First-principles data

Li2MnTeSe (I2_12_12_1) by DFT-r2SCAN → maximum altermagnetic spin splitting 0.47 eV, avg. altermagnetic splitting ΔE_avg 0.069 eV, E(lowest non-altermagnetic order) − E(lowest altermagnetic order) 17.8 meV per magnetic atom
CoFeO(PO4) (Pnma) by r2SCAN+U → maximum altermagnetic spin splitting 0.14 eV, avg. altermagnetic splitting ΔE_avg 0.016 eV, E(lowest non-altermagnetic order) − E(lowest altermagnetic order) 9.1 meV per magnetic atom
CsCrCl3 (C222_1) by r2SCAN+rVV10 → maximum altermagnetic spin splitting 0.02 eV, avg. altermagnetic splitting ΔE_avg 0.004 eV, E(lowest non-altermagnetic order) − E(lowest altermagnetic order) 21.2 meV per magnetic atom
CoMnO(AsO4) (C2/c) by DFT-r2SCAN → maximum altermagnetic spin splitting 0.17 eV, avg. altermagnetic splitting ΔE_avg 0.034 eV, E(lowest non-altermagnetic order) − E(lowest altermagnetic order) 12.2 meV per magnetic atom
CsCuVF6 (C2/c) by r2SCAN+U → maximum altermagnetic spin splitting 0.31 eV, avg. altermagnetic splitting ΔE_avg 0.042 eV, E(lowest non-altermagnetic order) − E(lowest altermagnetic order) 3.4 meV per magnetic atom
CuNiF4 (I4_1md) by r2SCAN+U → maximum altermagnetic spin splitting 0.22 eV, avg. altermagnetic splitting ΔE_avg 0.045 eV, E(lowest non-altermagnetic order) − E(lowest altermagnetic order) 8.5 meV per magnetic atom
CuSO4 (Pnma) by DFT-r2SCAN → maximum altermagnetic spin splitting 0.14 eV, avg. altermagnetic splitting ΔE_avg 0.019 eV, E(lowest non-altermagnetic order) − E(lowest altermagnetic order) 1.5 meV per magnetic atom
KCu3O4 (P4/mmm) by DFT-r2SCAN → maximum altermagnetic spin splitting 0.33 eV, avg. altermagnetic splitting ΔE_avg 0.065 eV
CaFeGeO5 (C2/c) by DFT-r2SCAN → maximum altermagnetic spin splitting 0.37 eV, avg. altermagnetic splitting ΔE_avg 0.076 eV, E(lowest non-altermagnetic order) − E(lowest altermagnetic order) 3.2 meV per magnetic atom
CuFeBr4 (P-42c) by r2SCAN+U+rVV10 → maximum altermagnetic spin splitting 0.17 eV, avg. altermagnetic splitting ΔE_avg 0.036 eV, E(lowest non-altermagnetic order) − E(lowest altermagnetic order) 3.2 meV per magnetic atom
Co2(PO4)(OH) (Pnnm) by r2SCAN+U → maximum altermagnetic spin splitting 0.15 eV, avg. altermagnetic splitting ΔE_avg 0.009 eV, E(lowest non-altermagnetic order) − E(lowest altermagnetic order) 3.7 meV per magnetic atom
Li2Cu2F7 (Cc) by DFT-r2SCAN → maximum altermagnetic spin splitting 0.45 eV, avg. altermagnetic splitting ΔE_avg 0.164 eV, E(lowest non-altermagnetic order) − E(lowest altermagnetic order) 4.5 meV per magnetic atom
Fe2ClF5 (I4_1md) by r2SCAN+U → maximum altermagnetic spin splitting 0.40 eV, avg. altermagnetic splitting ΔE_avg 0.035 eV, E(lowest non-altermagnetic order) − E(lowest altermagnetic order) 16.4 meV per magnetic atom
Sr3NiRu2O9 (C2/c) by DFT-r2SCAN → maximum altermagnetic spin splitting 0.17 eV, avg. altermagnetic splitting ΔE_avg 0.023 eV, E(lowest non-altermagnetic order) − E(lowest altermagnetic order) 29.5 meV per magnetic atom
MnS2 (Pnnm) by r2SCAN+rVV10 → maximum altermagnetic spin splitting 0.44 eV, avg. altermagnetic splitting ΔE_avg 0.081 eV, E(lowest non-altermagnetic order) − E(lowest altermagnetic order) 28.5 meV per magnetic atom
Co2Ge3Se8 (I-4) by DFT-r2SCAN → maximum altermagnetic spin splitting 0.57 eV, avg. altermagnetic splitting ΔE_avg 0.097 eV, E(lowest non-altermagnetic order) − E(lowest altermagnetic order) 0.5 meV per magnetic atom
AgF2 (Cmce) by r2SCAN+rVV10 → maximum altermagnetic spin splitting 0.17 eV, avg. altermagnetic splitting ΔE_avg 0.041 eV, E(lowest non-altermagnetic order) − E(lowest altermagnetic order) 0.7 meV per magnetic atom
Ni2MnF6 (P-42_1m) by r2SCAN+U → maximum altermagnetic spin splitting 0.21 eV, avg. altermagnetic splitting ΔE_avg 0.056 eV, E(lowest non-altermagnetic order) − E(lowest altermagnetic order) 0.9 meV per magnetic atom
TlCuFe2S4 (Fmm2) by r2SCAN+rVV10 → maximum altermagnetic spin splitting 0.46 eV, avg. altermagnetic splitting ΔE_avg 0.079 eV, E(lowest non-altermagnetic order) − E(lowest altermagnetic order) 3.0 meV per magnetic atom
CoCO3 (R-3c) by r2SCAN+U+rVV10 → maximum altermagnetic spin splitting 0.34 eV, avg. altermagnetic splitting ΔE_avg 0.052 eV, E(lowest non-altermagnetic order) − E(lowest altermagnetic order) 2.7 meV per magnetic atom
MgMnO2 (C2/c) by r2SCAN+U → maximum altermagnetic spin splitting 0.20 eV, avg. altermagnetic splitting ΔE_avg 0.049 eV, E(lowest non-altermagnetic order) − E(lowest altermagnetic order) 0.0 meV per magnetic atom
BaNiO2 (Fdd2) by r2SCAN+U → maximum altermagnetic spin splitting 0.30 eV, avg. altermagnetic splitting ΔE_avg 0.061 eV, E(lowest non-altermagnetic order) − E(lowest altermagnetic order) 2.4 meV per magnetic atom
FeO (P2) by r2SCAN+U → maximum altermagnetic spin splitting 0.35 eV, avg. altermagnetic splitting ΔE_avg 0.070 eV, E(lowest non-altermagnetic order) − E(lowest altermagnetic order) 6.5 meV per magnetic atom
MnO2 (I4/m) by r2SCAN+U → maximum altermagnetic spin splitting 0.30 eV, avg. altermagnetic splitting ΔE_avg 0.056 eV, E(lowest non-altermagnetic order) − E(lowest altermagnetic order) 8.9 meV per magnetic atom